gaseous AsMe2(tBu), name: (tert-butyl)dimethylarsine / PBE0-D3(BJ)//ωB97X-D3(BJ) / vertical IP 8.12 eV / AIE 7.51 eV
aqueous conversion of [Ca(C4H4O6)(OH)(H2O)4]⁻ (distorted octahedral, singlet, ligand bound by 1 carboxyl O, protonated at alcohol O ×2) to [Ca(C4H3O6)(H2O)4]⁻ (capped trigonal prismatic, singlet, ligand bound by 1 alcohol O, 1 alcohol OH and 1 carboxyl O, protonated at coordinated alcohol O), balanced by liquid water; ligand, in any protonation state: L-tartrate / r2SCAN-D4/SMD//B3LYP-D4 with no outer waters (remark: not checked against measurements) / standard Gibbs free energy change at 25 °C 3.0 kJ/mol
gaseous Sc(SiH3)Cl2, name: dichloro(silyl)scandium / G0W0@ωB97X-D3(BJ)//ωB97X-D3(BJ) (remark: not checked against measurements) / binding energy of the occupied level numbered 7 from the HOMO, degenerate sets counted once 13.4 eV / binding energy of the occupied level numbered 8 from the HOMO, degenerate sets counted once 17.4 eV / binding energy of the occupied level numbered 9 from the HOMO, degenerate sets counted once 24.5 eV
orthorhombic (Pca2_1) Hf0.5Zr0.5O2(001) ferroelectric capacitor with W(110) electrodes at zero bias, film 8 cation planes thick, ordered alloying, bcc W at the film's in-plane lattice constant, sharp monodomain, cubic fluorite reference for P, Ta monolayer substituting the top electrode's film-side first plane, polarization pointing from the top interface toward the bottom / TASK on r2SCAN+rVV10 geometries (remark: not checked against measurements) / electric field in the film perpendicular to the interfaces (positive in the polarisation direction) 4.2 MV/cm
(CH3)2NNH2* → N(CH3)2* + NH2* on PF3-precovered Ru(0001) (2.9 PF3/nm²), in-plane cell area 1.02 nm² / harmonic transition-state theory on r2SCAN+rVV10//rev-vdW-DF2 (remark: the same calculation in rev-vdW-DF2 missed its lab check on clean surfaces' barriers; may be too fast, as any rise to the separated fragments isn't counted) / log10 of the forward rate coefficient in s⁻¹ at 200 °C 8.2 / log10 of the forward rate coefficient in s⁻¹ at 300 °C 9.1 / log10 of the forward rate coefficient in s⁻¹ at 400 °C 9.7
amorphous In-Ga-Zn oxide (In:Ga:Zn = 2:1:1), O atom (neighbours Zn at 2.05 Å (which has 4 O), In at 2.15 Å (6 O), In at 2.17 Å (6 O), In at 2.20 Å (3 O); 3.39 Å from the defect) at an O vacancy (charge 0; the missing O was bonded to 1 In and 2 Ga; nearest metals In at 1.5 Å, Ga at 1.7 Å, Ga at 2.8 Å, Zn at 3.2 Å and Zn at 3.3 Å), 1 eV broadening, energy scale calibrated to ZnO's measured peak / LAK with a full core hole on r2SCAN geometries (remark: not checked against measurements; a learned potential made the glass) / oxygen K-edge photoabsorption cross section at peak 1 of 4 0.88 Mb / X-ray absorption cross-section σ at the 2nd of 4 O K-edge peaks 0.85 Mb / O K-edge XAS peak height (absolute cross section, 3rd of 4 peaks) 0.54 Mb / O K-edge absorption cross section at the 4th of 4 peaks 0.33 Mb
O2 dissociation (O2* → 2 O*) on Ir(111) with 1.2 preadsorbed Cp ligands per nm², in-plane cell area 1.61 nm² / optB88-vdW//rev-vdW-DF2 (remark: the same calculation in rev-vdW-DF2 missed its lab check on clean surfaces' barriers; any barrier to entering the layer is left out) / energy of the activated complex relative to the reactant in the gas phase -1.57 eV
Cl transfer to the surface (SiH3Cl* → SiH3* + Cl*) on the Si-terminated CoSi2(111) slab with a preadsorbed Co layer of 5.4 atoms nm⁻², in-plane cell area 1.12 nm² / RPBE//rev-vdW-DF2 (remark: the barrier may be too low, as DFT didn't follow the whole path) / activation barrier for the back reaction starting from separately adsorbed products 0.96 eV / energy of the activated complex relative to the reactant in the gas phase -0.90 eV
clean α-Al2O3(0001), surface O atom (bonded to 3 Al, and to Ti of the adsorbate; 0.1 Å below the adsorbate-free surface's top heavy atom; O-Al 1.79 to 1.99 Å, O-adsorbate Ti 2.19 Å) beside intact adsorbed TiBr4, surface coverage 0.73 nm⁻² / r2SCAN ΔSCF on r2SCAN+rVV10 geometries (remark: its lab check passed, but had no case like this; partly dissociated, with a bond stretched by over 18%) / O 1s BE (vs. E_vac of the adsorbate-free surface, one-point calibration to experiment) 536.02 eV / O 1s CLS relative to the substrate component 0.68 eV / initial-state component of the O 1s binding energy shift with respect to the substrate line 0.98 eV / O 1s core-level shift from the substrate line (final-state part only) -0.30 eV
pre-reaction complex of the gas-phase oxidative addition RuCl2(CO)2 + CH3OH → RuH(CH3O)Cl2(CO)2, multiplicity: singlet / r2SCAN-D4//ωB97X-D3(BJ) (remark: not checked against measurements) / H − H(separated reactants) at 298 K -116.2 kJ/mol
InAl3As4 (P-43m), Ni on Al's site, an ordered alloy, in the growth that favours it most, with chemical potentials relative to the elements of -0.36 eV for Ni and -1.02 eV for Al / r2SCAN with HSE06 band edges (remark: not checked against measurements) / charge-state 0 formation energy (E_F at the VB maximum) 1.76 eV / charge-state -1 formation energy (E_F at the VB maximum) 2.40 eV / charge-state -2 formation energy (E_F at the VB maximum) 4.20 eV / charge-state -3 formation energy (E_F at the VB maximum) 6.75 eV / formation energy for E_F in the middle of the band gap 1.32 eV
P42/nmc tetragonal HfO2, Lu on 6.25% of cation sites, compensating O vacancies on 1.56% of O sites, coherent with the (111) plane of the polar phase at 0% biaxial strain, in its own most stable orientation, one SQS supercell (Hf30Lu2O63) / r2SCAN+rVV10 (remark: not checked against measurements; the tetragonal cell is distorted, and is tetragonal only on average) / average high-frequency dielectric constant ε_∞ 4.69
complex of one oxygen vacancy and 2 fluorine atoms near the interface of orthorhombic-phase HfO2(100) on amorphous SiO2, 0.7 Å from interface 1, on the orthorhombic HfO2 side / r²SCAN (remark: one site in one model; a lower state of another sort isn't counted; includes a wider rearrangement of the stack; not checked against measurements) / binding energy (positive if bound) relative to 2 separate atoms of interstitial F 4.6 Å into the orthorhombic HfO2 (Fermi level at the VBM of orthorhombic HfO2) 5.68 eV / binding energy (positive if bound) relative to 2 separate atoms of interstitial F 4.6 Å into the orthorhombic HfO2 (Fermi level at mid-gap of orthorhombic HfO2) 3.88 eV
Zr-site co-substituted SrZrO3 perovskite (1 Mg + 1 W, 8-f.u. cell), lowest-energy arrangement identified, zero stress, space group P-1 / r2SCAN+rVV10 (remark: not checked against measurements) / mean bond distance around Mg 2.090 angstrom / shortest Mg–X bond (X = any bonded atom) 2.051 angstrom / effective coordination number (ECN) of magnesium 5.7 / maximum magnesium offset with respect to its site in the ideal structure 0.00 angstrom / maximum oxygen offset with respect to its site in the ideal structure 0.52 angstrom
cubic yttrium sesquioxide, defect pair of an O interstitial and an O interstitial, charge +1, spin 1/2, about C1 symmetry, nucleus: O with 4 Y at 2.27 to 2.32 Å, 2.68 Å from the atom with the most spin / r2SCAN on HSE06 geometries / ¹⁷O C_Q -0.94 MHz / net unpaired spin inside the atomic Voronoi polyhedron 0.046 electrons
oxygen vacancy with added hydrogen near the interface between HfO2 and (001) germanium, 0.4 Å into amorphous HfO2 from interface 1, the upper Ge(001) face against HfO2 / HISS (remark: one site in one model; the passivant doesn't stay bonded at the defect; includes a wider rearrangement of the stack; not checked against measurements) / hydrogen binding energy referenced to the free atom for a Fermi level in the middle of the germanium band gap (positive when bound) 3.51 eV / energy required to remove H as a free atom with E_F at the bottom of the Ge conduction band 3.05 eV
α-cristobalite SiO2(101) with 4.9 single silanols per nm², band of the skeletal bend at N bonded to two C and Mo (mixed with the Mo-N stretch of N bonded to two C and Mo; one mode per cell) at the reacting site after the step O-H* + Mo(NtBu)2(NMe2)2 → O-Mo(NtBu)2(NMe2)* + HNMe2, 1.6 nm² cell / GGA-PBEsol (remark: not checked against measurements; the product may have lower forms; rough, from few k-points) / sum of the two in-plane components of the infrared intensity per cell 1.1 km/mol
SrTiO3 in the cubic Pm-3m structure with 12.5% of the Ti atoms replaced by Mo (2.1×10²¹ cm⁻³), periodic dopants in charge state q = 0, undoped lattice parameters from r2SCAN, w/o SOC / HSE06 on r2SCAN geometries (remark: not checked against measurements; its carriers are neither clearly free nor bound) / change in energy with doping of the lowest level split from the top of the valence band, for majority spin -0.207 eV / majority-spin VB edge spectral weight in the lowest split component 13 % / energy shift on doping of the second-lowest component of the split valence band maximum in the majority-spin channel -0.077 eV / share of the valence-band-edge spectral weight in its second-lowest split component (majority spin) 87 %
Al(N(CH3)2)3 adsorbed on Al/Ni-terminated NiAl(110) precovered with 8.5 CO per nm², in-plane cell area 1.64 nm² / RPBE//rev-vdW-DF2 (remark: the same calculation in rev-vdW-DF2 missed its lab check on clean surfaces; it binds differently on the clean surface) / coverage-induced change in adsorption energy from the clean surface (positive if weaker) 1.16 eV
W(110) (clean), band of the symmetric W-C stretch of C bonded to O and three W (mixed with the skeletal bend at C bonded to O and three W; one mode per cell) at the reacting site after the step Ru(dmbd)(CO)3 → Ru(dmbd)(CO)2* + CO* (dmbd = 2,3-dimethylbutadiene), in-plane cell area of 1.1 nm² / rev-vdW-DF2 (remark: not checked against measurements; the product may have lower forms) / IR intensity per cell from the dynamic dipole normal to the surface 0.2 km/mol
wurtzite AlN (P63mc), Al on N's site, net spin 1 μB at charge -1 and 0 μB at charge -2 / DD-r2SCAN + one-dimensional multiphonon theory with HSE06 coupling (remark: other routes probably dominate; depends on where the coupling is taken; such values missed their lab check badly, and real capture can be far faster) / σ_n (direct multiphonon, 300 K, q = -1) 6.3e-22 cm²
bare monoclinic-phase HfO2 (-111) substrate, C atom (in C2H6N; bonded to 3 H and N; one of 4 alike) of the adsorbed product of the step Hf(NMe2)3* → Hf(NMe2)2* + NMe2* (earlier: Hf(NMe2)4 dissociates at its bond to NMe2), surface coverage 0.76 nm⁻² / HSE06 ΔSCF on r2SCAN+rVV10 geometries (remark: not checked against measurements; the product may have lower forms) / C 1s core-level shift (CLS) vs. C bonded to 3 H and N in gas-phase TDMAH, averaged over 8 such atoms -0.77 eV
beta-Si3N4 (P63/m), Hf on Si's site next to P on Si's site, charge 0, spin 1/2, about C1 symmetry, nucleus: Si with 4 N at 1.66 to 1.74 Å, 3.05 Å from the atom with the most spin / PBEsol on HSE06 geometries (remark: this charge is never the stable one; the isotropic part lacks core polarization) / ²⁹Si a_iso -42.9 MHz / axial component b of the ²⁹Si hyperfine tensor (A∥ = a + 2b) -2.19 MHz
platinum, vacancy-mediated Au diffusion on the Pt sublattice, path: the lowest for long-range travel / RPBE / E_m 1.12 eV